DFT results

LuBi, (001) thin film, about 12 Å thick, with Sb for the outermost Bi
functional: GGA-PBE
mean NN distance: 3.050 Å
thickness excluding van der Waals radii: 9.552 Å
minimum distance d_min from a substitution site to any atom in the rest of the slab: 3.077 Å

WMoN2 (P63/mmc), (11-20) surface, 7.2 Å film
functional: GGA-PBE
specific surface energy: 2.4 J m⁻²

orthorhombic HfSiO4(010) slab (Cmmm), 6.6 Å film
functional: GGA-PBE
valence band maximum below the vacuum level: 7.3 eV

trigonal Cs2PtC2(11-20) slab (P-3m1), 11.5 Å film
functional: GGA-PBE
specific surface energy: 0.2 J m⁻²

Mo4SSe7 (Pm), neutral H interstitial, 24-atom cell
functional: r2SCAN+D3(BJ)
maximum atomic displacement in the host lattice: 0.055 Å

monoclinic CoPdPtNi (Pm)
functional: PET-OMat-S (machine-learned potential)
polycrystalline shear wave velocity: 2.550 km/s
θD from the mean sound velocity: 357.2 K

rhombohedral Sc2Te3 (R-3m), free-standing 2D crystal, 2 layers
functional: DFT-LDA
valence band maximum below the vacuum level: 5.4 eV

cubic CaSr3(111) slab (Pm-3m), 6.8 Å film
functional: GGA-PBE
WF: 2.6 eV